Al$_{6}$As$_{3}$PSb$_{2}$ [C2] / GGA-PBEsol (remark: doubtful) / static dielectric constant ε$_{0}$: 12
AlGaInO$_{6}$Y [R3] / GGA-PBEsol / static dielectric constant ε$_{0}$: 16
K4Br3Cl [Pm-3m] / r2SCAN meta-GGA / static dielectric constant ε$_{0}$: 5
CaMgF4 [P4/mmm] / GGA-PBEsol / static dielectric constant ε$_{0}$: 12
zinc-blende silver(I) bromide / r2SCAN+D3(BJ) / static dielectric constant ε$_{0}$: 6 [measured: AgBr (Fm-3m): static permittivity = 12.2 (298 K, at 1 MHz)]
Al$_{4}$AsPSb$_{2}$ [P$\bar{4}$2m] / GGA-PBEsol (remark: doubtful) / static dielectric constant ε$_{0}$: 13
AlGaLa$_{2}$O$_{6}$ [R$\bar{3}$] / DFT-LDA / static dielectric constant ε$_{0}$: 29
ScAlN2 [Pmn21] / GGA-PBEsol / static dielectric constant ε$_{0}$: 17
SnPtS3Se [Pm] / PBE+D3(BJ) (remark: doubtful) / static dielectric constant ε$_{0}$: 19
rutile MgF2 [P42/mnm] / GGA-PBEsol / static dielectric constant ε$_{0}$: 5 [measured: static permittivity = 5.5]
ZnSiN2 [P21/c] / r2SCAN meta-GGA / static dielectric constant ε$_{0}$: 9
thortveitite (Sc2Si2O7) [C2/m] / DFT-LDA / static dielectric constant ε$_{0}$: 10
rock-salt AgCl [Fm-3m] / GGA-PBE / static dielectric constant ε$_{0}$: 15 [measured: static permittivity = 11.5 (rock salt)]
Li$_{4}$SSe [P4/mmm] / GGA-PBEsol / static dielectric constant ε$_{0}$: 8
Li4NH [I41/a] / GGA-PBEsol / static dielectric constant ε$_{0}$: 12
tetragonal lead titanium oxide [P4mm] / GGA-PBEsol / static dielectric constant ε$_{0}$: 78 [measured: static permittivity = 200 (tetragonal perovskite, 298 K)]
AlCl3 [C2/m] / PBE+D3(BJ) / static dielectric constant ε$_{0}$: 6
AgAuBi$_{2}$K$_{4}$ [C2/m] / GGA-PBE (remark: doubtful) / static dielectric constant ε$_{0}$: 16
diindium pentatelluride [I4/m] / GGA-PBEsol (remark: doubtful) / static dielectric constant ε$_{0}$: 25
GeMg$_{3}$O$_{8}$SiZn [P3m1] / GGA-PBEsol / static dielectric constant ε$_{0}$: 10
As$_{3}$Hg$_{2}$I [C2/c] / GGA-PBE (remark: doubtful) / static dielectric constant ε$_{0}$: 27
Ge$_{2}$Li$_{8}$O$_{7}$S [Pm] / GGA-PBE / static dielectric constant ε$_{0}$: 10
AsO$_{8}$PY$_{2}$ [I$\bar{4}$m2] / GGA-PBEsol / static dielectric constant ε$_{0}$: 10
sphalerite zinc telluride / GGA-PBEsol (remark: doubtful) / static dielectric constant ε$_{0}$: 12 [measured: static permittivity = 9.7 (zincblende, 300 K)]